Mo2W3N5 (Cm, #8), neutral interstitial boron atom, 30 atoms per supercell / r2SCAN / density of states within about 0.4 eV of the Fermi energy 0.388 states/eV per atom
Nb2Hf4TiTaSi8 (Cmmm, #65) / PBE / density of states within about 0.4 eV of the Fermi energy 0.508 states/eV per atom / frequency of the highest optical mode at Γ in the computed cell 360.7 cm⁻¹
MnCoAlSi (F-43m) / PBEsol (remark: doubtful) / density of states within about 0.4 eV of the Fermi energy 0.688 states/eV per atom
PtTiSe2Te2, freestanding sheet / rev-vdW-DF2 / density of states within about 0.4 eV of the Fermi energy 0.418 states/eV per atom
Pt (Fm-3m), Pd substituting for Pt, 1 in 27 / LDA (remark: doubtful) / density of states within about 0.4 eV of the Fermi energy 1.547 states/eV per atom
ScIrAs (P31m), neutral As vacancy (next to 6 Ir and 3 Sc), 27-atom cell / PBEsol / density of states within about 0.4 eV of the Fermi energy 0.424 states/eV per atom
hcp aluminum (P6_3/mmc, #194), substitutional indium dopant, substituted fraction x = 1/48 / PBEsol (remark: doubtful) / density of states within about 0.4 eV of the Fermi energy 0.395 states/eV per atom
1T-tantalum disulfide (P-3m1, #164) / vdW-DF2 / density of states within about 0.4 eV of the Fermi energy 0.557 states/eV per atom
MoNbSSe3 (P3m1, #156) / optB88-vdW (remark: doubtful) / density of states within about 0.4 eV of the Fermi energy 0.431 states/eV per atom
face-centered cubic palladium, neutral palladium self-interstitial, 27 atoms per supercell / PBEsol (remark: doubtful) / density of states within about 0.4 eV of the Fermi energy 1.482 states/eV per atom
SbNbS4 (P-6m2), P substituting for S (next to 3 Sb), 1 in 16 / PBE+D3(BJ) / density of states within about 0.4 eV of the Fermi energy 0.528 states/eV per atom
Sr2AsH (P4/mmm, #123) / PBEsol / density of states within about 0.4 eV of the Fermi energy 0.062 states/eV per atom
CdB4Sn (Pmmm, #47), arsenic substitutional on tin, As doping level: 12.5% / PBEsol / density of states within about 0.4 eV of the Fermi energy 0.271 states/eV per atom
CrVCSi (R3m, #160), tantalum substitutional on vanadium, Ta doping level: 25% / optB88-vdW / density of states within about 0.4 eV of the Fermi energy 0.855 states/eV per atom / spin polarisation near the Fermi level 6.37 % / net spin magnetic moment per cell 5.343 μ_B / largest local spin magnetic moment μ_spin 1.603 μ_B
PtSrSb3 (Fmm2, #42) / r2SCAN / density of states within about 0.4 eV of the Fermi energy 0.451 states/eV per atom
NaCl-type lanthanum monoxide, fluorine substitutional on oxygen, substituted fraction x = 1/16 / PBEsol / density of states within about 0.4 eV of the Fermi energy 0.455 states/eV per atom
rutile-type chromium dioxide / PBEsol / density of states within about 0.4 eV of the Fermi energy 0.329 states/eV per atom / spin polarisation near the Fermi level 96.71 % / largest local spin magnetic moment μ_spin 1.716 μ_B
ThGeTe (I4/mmm), Sn substituting for Ge, 25% Sn / TPSS (remark: doubtful) / density of states within about 0.4 eV of the Fermi energy 0.252 states/eV per atom
Ag (Fm-3m) / PBEsol (remark: doubtful) / density of states within about 0.4 eV of the Fermi energy 0.326 states/eV per atom
ZrHf2Y (Pmm2, #25), tungsten substitutional on hafnium (next to 6 Hf, 2 Y and 4 Zr), W doping level: 12.5% / r2SCAN / density of states within about 0.4 eV of the Fermi energy 0.955 states/eV per atom
Ti2CO (R-3m), Hf substituting for Ti, 12.5% Hf / PBEsol / density of states within about 0.4 eV of the Fermi energy 0.395 states/eV per atom
Ga4C (R-3m), neutral Li interstitial, 30-atom cell / PBEsol / density of states within about 0.4 eV of the Fermi energy 0.240 states/eV per atom
titanium monoselenide (TiSe) (Pnma, #62), tin substitutional on titanium, Sn doping level: 25% / PBEsol / density of states within about 0.4 eV of the Fermi energy 0.673 states/eV per atom
Co4NbTi (F-43m, #216), neutral vacant cobalt site, 24 atoms per supercell / r2SCAN / density of states within about 0.4 eV of the Fermi energy 1.360 states/eV per atom
Al2SrSi2 (P-3m1, #164), neutral interstitial nitrogen atom, 45 atoms per supercell / PBE / density of states within about 0.4 eV of the Fermi energy 0.182 states/eV per atom
NiCo2Si6 (P-3m1, #164) / PBE / density of states within about 0.4 eV of the Fermi energy 0.244 states/eV per atom
TiCaB4C4 (P4/m, #83), neutral antisite boron on the carbon sublattice, 40 atoms per supercell / PBEsol / density of states within about 0.4 eV of the Fermi energy 0.185 states/eV per atom
hcp zinc (P6_3/mmc, #194), (10-10)-oriented surface, film thickness 9.0 Å / LDA (VWN) (remark: doubtful) / density of states within about 0.4 eV of the Fermi energy 0.307 states/eV per atom
PtSrSb (P-6m2, #187), tin substitutional on antimony, +0.75% biaxial strain in the (0001) plane (indexed on the ordered cell), 25% Sn doping / PBEsol / density of states within about 0.4 eV of the Fermi energy 0.499 states/eV per atom
IrRhO4 (Cmmm, #65), neutral oxygen self-interstitial, 24 atoms per supercell / r2SCAN / density of states within about 0.4 eV of the Fermi energy 0.447 states/eV per atom
NbTi3Zr2 (P-6m2, #187) / r2SCAN / density of states within about 0.4 eV of the Fermi energy 1.144 states/eV per atom
WTe2 (Pmn21), I substituting for Te (site 1 of 4), 12.5% I / PBE+D3(BJ) / density of states within about 0.4 eV of the Fermi energy 0.305 states/eV per atom